Q: What does r²SCAN give for tetragonal Cu4In3Si4BS16 (P-4)?
A: The energy of formation is -0.63 eV/atom.

Q: What does GGA-PBEsol give for orthorhombic BaB4N5H (Pnma)?
A: The net moment is 0.00 μB/atom.

Task: estimate the HSE result for Bi3Ga5O12 (R3c).
Answer: computed least direct gap 4.19 eV

Task: estimate the r2SCAN, intrinsic part, bands filled at 300 K result for orthorhombic Sc2GaAlTe6 (Pmn2_1).
Answer: spin Hall conductivity in r2SCAN 3 ħ/e S/cm and spin Hall conductivity in r2SCAN with the spin along its own flow 1 ħ/e S/cm